We ran DFT (PBEsol) on the (010) surface of GeSiP2 in Cm (6.9 Å film) and found that its VBM depth below vacuum is 5.0 eV.
We ran DFT (PBE) on K1 Mg1 Sb1(100) in No. 129 (4.8 Å thin film) and found that its VBM depth below vacuum is 3.1 eV.
When ordered Sn0.5Ge0.5N(010) in No. 46 (11.5 Å thin film) is calculated with optB88-vdW, the VBM depth below vacuum is 4.6 eV.
We ran DFT-LDA on a nanosheet of Bi1 F2 N2 Sb1 in No. 15 (layer count 2) and found that its VBM depth below vacuum is 6.8 eV.
When a sheet of GeSb2Se4 in R3m (1 layer) is calculated with DFT-LDA (remark: doubtful), the VBM depth below vacuum is 4.9 eV.
We ran revPBE+D3(BJ) on the (100) surface of Hg2MgS2Se in I-4m2 (8.4 Å film) and found that its VBM depth below vacuum is 5.6 eV.
When a nanosheet of ordered Sb2S0.5Se0.5Te2 in No. 6 (layer count 2) is calculated with PBEsol+D3(BJ) (remark: doubtful), the VBM depth below vacuum is 5.5 eV.
When a sheet of Bi3SbTe6 in Cm (1 layer) is calculated with HSE06@PBE, the VBM depth below vacuum is 5.5 eV.
When ordered Ga0.8Al0.2P(100) in No. 82 (13.1 Å thin film) is calculated with DFT (PBE), the VBM depth below vacuum is 4.7 eV.
When a (11-20)-oriented film of Be1 P2 Si1 (approximately 11 Å thick, indexed in the ordered unit cell, with Sb on the outermost P sites) is calculated with HSE03, the VBM depth below vacuum is 5.3 eV.
We ran HSE06 hybrid DFT on the (001) surface of LiGaO2 in I41/amd (6.4 Å film) and found that its VBM depth below vacuum is 6.8 eV.
When Ba3 P2 S1 Zn1(110) in No. 123 (6.6 Å thin film) is calculated with DFT (PBEsol), the VBM depth below vacuum is 2.8 eV.
In experiments on CdTe (F-43m), the ionisation energy is 5.8 eV. We ran r2SCAN+rVV10 on hexagonal cadmium(II) telluride(10-10) (16.2 Å thin film) and found that its VBM depth below vacuum is 5.6 eV.
When ordered Sn0.5Ge0.5(100) in No. 25 (H-capped slab of thickness 6.6 Å) is calculated with DFT (PBE), the VBM depth below vacuum is 4.6 eV.
Measurements on In2O3 (Ia-3) find an ionisation energy of 8.15 eV. We ran DFT (PBEsol) on corundum-type indium sesquioxide(0001) (12.1 Å thin film) and found that its VBM depth below vacuum is 6.4 eV.
Experimentally, CsBr (Pm-3m) has an ionisation energy of 7.29 eV (photoelectric threshold). When CsCl-type caesium bromide(110) in No. 221 (9.0 Å thin film) is calculated with DFT (PBEsol), the VBM depth below vacuum is 5.2 eV.
We ran rSCAN on Ca1 Ga2 Sb2(11-20) in No. 166 (4.4 Å thin film) and found that its VBM depth below vacuum is 4.5 eV.
When ordered Hg0.5Cd0.5S0.5Te0.5(11-20) in No. 160 (4.4 Å thin film) is calculated with revPBE, the VBM depth below vacuum is 5.4 eV.
Experiment gives CdS (phase not stated) an ionisation energy of 6.7 eV (single crystal, (110) face, 1x1 surface). When zinc-blende cadmium(II) sulfide(110) (18.5 Å thin film) is calculated with DFT-LDA, the VBM depth below vacuum is 6.0 eV.
When the (11-20) surface of InAl2As3 in P3m1 (4.1 Å film) is calculated with DFT (PBEsol), the VBM depth below vacuum is 5.5 eV.
In the lab, ZnO (P63mc) shows an ionisation energy of 7.82 eV (photothreshold). We ran DFT (PBE) on B1 zinc(II) oxide(001) (10.8 Å thin film) and found that its VBM depth below vacuum is 5.2 eV.
We ran r2SCAN meta-GGA on the (010) surface of GaAl3PAs3 in Cm (6.0 Å film) and found that its VBM depth below vacuum is 5.6 eV.
We ran PBE+D3(BJ) on the (110) surface of BaSrBiCl in P4/mmm (9.9 Å film) and found that its VBM depth below vacuum is 3.1 eV.
When ordered In0.8Ga0.2As(100) in No. 44 (6.5 Å thin film) is calculated with DFT (PBE), the VBM depth below vacuum is 4.9 eV.
We ran HSE06@PBE on NaCl-type caesium fluoride(110) (8.4 Å thin film) and found that its VBM depth below vacuum is 6.8 eV.
When the (010) surface of Ge2N2O in Cmc21 (11.6 Å film) is calculated with PBE+D3(BJ), the VBM depth below vacuum is 6.6 eV.
We ran DFT (PBE) on ordered ZnS0.4Se0.4Te0.2(100) in No. 119 (4.0 Å thin film) and found that its VBM depth below vacuum is 5.2 eV.
We ran MS2 on a nanosheet of Al1 B1 N2 and found that its VBM depth below vacuum is 5.4 eV.
We ran DFT-LDA on Mg2 O3 Zn1(001) in No. 139 (19.0 Å thin film) and found that its VBM depth below vacuum is 4.6 eV.
When a nanosheet of ordered GaSe0.5S0.5 in No. 164 (layer count 3) is calculated with PBE+D3 (remark: doubtful), the VBM depth below vacuum is 5.7 eV.
When Ge1 N2 O1 Si1(001) in No. 4 (4.8 Å thin film) is calculated with DFT-LDA, the VBM depth below vacuum is 6.9 eV.
When the (110) surface of Si2CGe in I-42d (3.5 Å film) is calculated with LAK, the VBM depth below vacuum is 5.1 eV.